When an O atom (bonded to 1 Ga and 2 Zn; 2.94 Å from the defect) at interstitial H (charge -1; as H on metal; nearest metals Zn at 1.7 Å, Ga at 1.7 Å, Ga at 2.7 Å, Zn at 2.8 Å and Zn at 3.1 Å) in amorphous Ga-Zn oxide (Ga:Zn = 1:2) is calculated with LAK on r²SCAN geometries (remark: such values missed their lab check; a learned potential made the glass; usually not the lowest form at this charge), the ¹⁷O QCC (C_Q) is 3.83 MHz.
We ran r2SCAN meta-GGA on an O atom (bonded to 2 In and 2 Ga; 2.88 Å from the defect) at an O vacancy with one H 2.9 Å away (charge -1; as H on metal; the missing O was bonded to 1 In, 1 Ga and 2 Zn; the metals nearest to the vacant site are Ga at 1.7 Å, In at 1.9 Å, Zn at 2.2 Å, Zn at 2.3 Å and In at 3.6 Å) in a-In–Ga–Zn–O with cation ratio In:Ga:Zn = 3:2:1 (remark: such values missed their lab check; a learned potential made the glass; it may ionize in a larger cell; metals trap two of the electrons, and in HSE06 such forms are almost never as stable as charge +1) and found that its ¹⁷O QCC (C_Q) is -3.35 MHz and its electric-field-gradient (EFG) asymmetry η is 0.78.
We ran r2SCAN meta-GGA on an O atom (bonded to 4 Zn; 3.33 Å from the defect) at an O vacancy holding one H (charge -1; as H on metal; the missing O was bonded to 4 Zn; nearest metals Zn at 1.6 Å, Zn at 1.8 Å, Zn at 1.8 Å, Zn at 2.5 Å and Zn at 3.4 Å) in amorphous Ga-Zn oxide (Ga:Zn = 1:5) (remark: such values missed their lab check; a learned potential made the glass; metals trap two of the electrons, and in HSE06 such forms are almost never as stable as charge +1) and found that its ¹⁷O QCC (C_Q) is 1.78 MHz and its electric-field-gradient (EFG) asymmetry η is 0.43.
When an O atom (bonded to 1 Ga and 3 Zn; 2.43 Å from the defect) at an O vacancy holding one H (charge -1; as H on metal; the missing O was bonded to 2 In and 2 Zn; nearest metals In at 2.0 Å, Zn at 2.0 Å, In at 2.1 Å, Zn at 2.3 Å and Ga at 3.4 Å) in a-In–Ga–Zn–O with cation ratio In:Ga:Zn = 2:1:2 is calculated with r2SCAN meta-GGA (remark: such values missed their lab check; a learned potential made the glass; it may ionize in a larger cell; metals trap two of the electrons, and in HSE06 such forms are almost never as stable as charge +1; the sign means little, as η is near 1), the ¹⁷O QCC (C_Q) is -2.26 MHz and the electric-field-gradient (EFG) asymmetry η is 0.97.
We ran r2SCAN meta-GGA on an O atom (neighbours Ga at 2.03 Å (which has 5 O), In at 2.11 Å (5 O), In at 2.14 Å (5 O), In at 2.24 Å (4 O); 2.49 Å from the defect) at an O vacancy holding one H (charge +1; as H on metal; the missing O was bonded to 3 In; nearest metals In at 1.9 Å, In at 2.1 Å, In at 2.3 Å, In at 3.1 Å and Ga at 3.3 Å) in a-In–Ga–Zn–O with cation ratio In:Ga:Zn = 2:1:1 (remark: such values missed their lab check; a learned potential made the glass; the sign means little, as η is near 1) and found that its ¹⁷O QCC (C_Q) is 1.71 MHz and its electric-field-gradient (EFG) asymmetry η is 0.90.
When an O atom (bonded to 3 In and 1 Zn; 2.96 Å from the defect) at an O vacancy holding one H (charge +1; as H on metal; the missing O was bonded to 1 In and 2 Zn; nearest metals Zn at 1.8 Å, Zn at 1.9 Å, In at 2.0 Å, In at 3.2 Å and In at 3.7 Å) in amorphous In-Zn oxide (In:Zn = 5:1) is calculated with LAK on r²SCAN geometries (remark: such values missed their lab check; a learned potential made the glass), the ¹⁷O QCC (C_Q) is 1.80 MHz.
When an O atom (bonded to 2 Ga and 1 Zn; 3.51 Å from the defect) at interstitial H (charge -1; as a hydroxyl; nearest metals Zn at 2.3 Å, Zn at 2.4 Å, Ga at 2.6 Å, Zn at 2.9 Å and Ga at 2.9 Å) in non-crystalline Ga-Zn oxide of metal composition Ga:Zn = 1:1 is calculated with r2SCAN meta-GGA (remark: such values missed their lab check; a learned potential made the glass; metals trap two of the electrons; includes a lasting rearrangement of the glass), the ¹⁷O QCC (C_Q) is 5.16 MHz and the electric-field-gradient (EFG) asymmetry η is 0.32.
When an O atom (bonded to 1 In and 2 Ga; 3.05 Å from the defect) at an O vacancy (charge 0; the missing O was bonded to 3 Ga; nearest metals Ga at 1.5 Å, Ga at 1.6 Å, Ga at 2.1 Å, Ga at 3.3 Å and Ga at 3.4 Å) in amorphous In-Ga oxide (In:Ga = 1:5) is calculated with LAK on r²SCAN geometries (remark: such values missed their lab check; a learned potential made the glass; the sign means little, as η is near 1), the ¹⁷O QCC (C_Q) is 3.51 MHz.
We ran LAK on r²SCAN geometries on an O atom (bonded to 2 In and 1 Ga; 3.27 Å from the defect) at an O vacancy (charge 0; the missing O was bonded to 3 In and 1 Ga; nearest metals In at 1.7 Å, In at 2.0 Å, Ga at 2.4 Å, In at 2.7 Å and In at 3.6 Å) in non-crystalline In-Ga oxide of metal composition In:Ga = 3:1 (remark: such values missed their lab check; a learned potential made the glass) and found that its ¹⁷O QCC (C_Q) is 3.72 MHz.
When an O atom (bonded to 1 In, 1 Ga and 2 Zn; 3.21 Å from the defect) at an O vacancy with one H 4.3 Å away (charge +1; as H on metal; the missing O was bonded to 3 Ga and 1 Zn; the metals nearest to the vacant site are Ga at 2.1 Å, Zn at 2.2 Å, Ga at 2.4 Å, Ga at 2.5 Å and Ga at 3.1 Å) in underdense amorphous InGaZnO4 of density 5.53 g/cm³ is calculated with r2SCAN meta-GGA (remark: such values missed their lab check; a learned potential made the glass; the structure isn't a minimum in HSE06), the ¹⁷O QCC (C_Q) is 2.03 MHz and the electric-field-gradient (EFG) asymmetry η is 0.34.
We ran HSE06 on r²SCAN geometries on an O atom (bonded to 2 In and 2 Zn; 3.16 Å from the defect) at an O vacancy holding one H (charge -1; as H on metal; the missing O was bonded to 1 In and 3 Zn; nearest metals Zn at 1.5 Å, Zn at 1.9 Å, In at 2.2 Å, Zn at 2.7 Å and Zn at 2.9 Å) in amorphous In-Zn oxide (In:Zn = 1:3) (remark: such values missed their lab check; a learned potential made the glass; it may ionize in a larger cell; metals trap two of the electrons, and in HSE06 such forms are almost never as stable as charge +1; the sign means little, as η is near 1) and found that its ¹⁷O QCC (C_Q) is 0.90 MHz.
We ran HSE06 on r²SCAN geometries on an O atom (bonded to 3 In; to 3 In and 1 Zn without the defect; 1.87 Å from the defect) at an O vacancy (charge +2; the missing O was bonded to 3 In; nearest metals In at 2.1 Å, In at 2.5 Å, In at 2.8 Å, Zn at 3.0 Å and Zn at 3.3 Å) in non-crystalline In-Zn oxide of metal composition In:Zn = 2:1 (remark: such values missed their lab check; a learned potential made the glass; includes a lasting rearrangement of the glass; the sign means little, as η is near 1) and found that its ¹⁷O QCC (C_Q) is -3.65 MHz.
We ran LAK on r²SCAN geometries on an O atom (bonded to 1 In and 3 Zn; 3.00 Å from the defect) at an O vacancy holding one H (charge -1; as H on metal; the missing O was bonded to 1 In and 3 Zn; nearest metals Zn at 1.9 Å, Zn at 2.0 Å, Zn at 2.1 Å, In at 2.6 Å and Zn at 3.1 Å) in non-crystalline In-Zn oxide of metal composition In:Zn = 1:5 (remark: such values missed their lab check; a learned potential made the glass; metals trap two of the electrons, and in HSE06 such forms are almost never as stable as charge +1) and found that its ¹⁷O QCC (C_Q) is 2.26 MHz.
We ran HSE06 on r²SCAN geometries on an O atom (bonded to 1 In and 2 Ga; 3.98 Å from the defect) at interstitial H (charge +1; as a hydroxyl; nearest metals In at 2.6 Å, Ga at 2.6 Å, In at 2.7 Å, In at 2.8 Å and In at 3.5 Å) in non-crystalline In-Ga oxide of metal composition In:Ga = 2:1 (remark: such values missed their lab check; a learned potential made the glass) and found that its ¹⁷O QCC (C_Q) is 6.37 MHz.
We ran r2SCAN meta-GGA on an O atom (bonded to 2 In and 2 Zn; 2.79 Å from the defect) at an O vacancy holding one H (charge -1; as H on metal; the missing O was bonded to 2 In, 1 Ga and 1 Zn; nearest metals In at 2.0 Å, In at 2.2 Å, Zn at 2.5 Å, Ga at 3.0 Å and Zn at 3.1 Å) in a-In–Ga–Zn–O with cation ratio In:Ga:Zn = 2:1:3 (remark: such values missed their lab check; a learned potential made the glass; metals trap two of the electrons, and in HSE06 such forms are almost never as stable as charge +1; the sign means little, as η is near 1) and found that its ¹⁷O QCC (C_Q) is 1.97 MHz and its electric-field-gradient (EFG) asymmetry η is 0.97.
We ran r2SCAN meta-GGA on an O atom (bonded to 1 In and 2 Ga; 3.88 Å from the defect) at an O vacancy (charge +2; the missing O was bonded to 1 In and 2 Ga; nearest metals Ga at 1.8 Å, In at 2.1 Å, Ga at 2.6 Å, Ga at 3.2 Å and In at 3.3 Å) in amorphous In-Ga oxide (In:Ga = 1:2) (remark: such values missed their lab check; a learned potential made the glass; includes a lasting rearrangement of the glass) and found that its ¹⁷O QCC (C_Q) is 6.44 MHz and its electric-field-gradient (EFG) asymmetry η is 0.14.